Calculated properties

* Lu3LaO4F4 (space group Imm2): GGA-PBEsol volume per atom 13.5 Å3/atom
* ordered In0.5Ga0.5As0.75Sb0.25 (space group P3m1), at a pressure of 1.5 GPa: r²SCAN (remark: without LO-TO splitting) top zone-centre optical mode 257 cm-1
* potassium rhodium fluoride (KRhF6) (space group R-3), at a pressure of 20 GPa: MS0 largest on-site spin moment 1.191 Bohr magnetons
* HgCa2NP (space group P4/mmm): LDA (VWN) theoretical bandgap energy 0.00 eV
* TiMo3 (space group Fm-3m): HSE06 heat of formation -0.07 eV per atom
* Mg5ZnO6 (space group Amm2): GGA-PBEsol lowest zone-center optical phonon frequency (negative if imaginary) 76.80 cm-1, Tr(κL)/3 at 300 K 25.69 W/m·K, orientation-averaged phonon thermal conductivity at 300 K for isotopically pure material 26.58 W/m·K
* Br4I3Cl (space group Imm2): LDA electron effective mass 0.87 mₑ
* Al6PAs5 (space group P-4m2), at a pressure of 1 GPa: GGA-PBEsol theoretical direct gap Eg,dir 1.288 eV
* Rb2SF4Cl2 (space group I4/m): mBEEF hole effective mass mh* harmonically averaged over directions 2.114 mₑ
* W2Ga (space group I4/mcm): HSE06 volume per atom 15.2 Å3/atom
* SnHgCuAuS4 (space group I-4): SCAN+rVV10 heat of formation -0.27 eV per atom
* intermetallic Sc2ZrGa (space group Pmm2): GGA-PBEsol D(E) averaged from about 0.2 eV below to about 0.2 eV above EF 1.022 states/eV per atom, Fermi velocity averaged over the Fermi surface 2.380 10⁵ m/s, isotropic shear modulus μ (Hill approximation) 36.56 GPa, Hill-averaged Young's modulus 94.85 GPa, direction-averaged Drude plasma frequency 3.135 eV, directionally averaged resistivity–mean free path product 16.07 10⁻¹⁶ Ω m²
* Ca2ZnO3 (space group Immm): MACE-MPA-0 (machine-learned potential) (remark: without LO-TO splitting) top zone-centre optical mode 448 cm-1
* NbFr2SeCl5 (space group I4mm), +1.5% strain applied along the [001] axis: GGA-PBEsol (remark: without LO-TO splitting) top zone-centre optical mode 334 cm-1
* ordered Hg0.25Cd0.75S0.75Se0.25 (space group R3m): GGA-PBEsol lowest zone-center optical phonon frequency (negative if imaginary) 23.27 cm-1
* ordered Ba2.5Sr0.5OS2 (space group C2/m): r²SCAN hole effective mass mh* harmonically averaged over directions 0.706 mₑ, maximum zone-centre phonon frequency ω_max of the modelled cell 305.5 cm-1, mixing energy relative to Ba3OS2 and Sr3OS2 in the P-3m1 structure 0.184 meV atom⁻¹